DFT results

We ran r²SCAN on Ba4 Pd1 in Pm-3m (fixed Ba4Ni cell) and found that its Poisson's ratio (Voigt–Reuss–Hill average) is 0.280, its aggregate compressional wave velocity V_P is 2.605 km/s, its v_t (polycrystal) is 1.440 km/s and its Debye temperature from elastic wave velocities is 129.0 K.